First-principles data

alpha-SrSiO₃, cobalt substitutional on silicon (site 2 of 2), 1-in-6 replacement; PBEsol; total spin magnetic moment of the cell: 3 μB; largest local spin magnetic moment μ_spin: 1.884 μB
ordered Sn₀.₅GeSi₁.₅N₄ (space group R3̄m, No. 166), oxygen substitutional on nitrogen (next to 1 Ge and 3 Si), 1-in-16 replacement; SCAN; total spin magnetic moment of the cell: 0.983 μB; largest local spin magnetic moment μ_spin: 0.351 μB